Computed values

Formula  Symmetry  Functional  Mean atomic volume [A^3/atom]
VW<sub>3</sub>CN<sub>3</sub>  Amm2, No. 38  hybrid DFT (HSE06)  10
AgCd2BO4  I-42m  PET-OMat-S (machine-learned potential)  13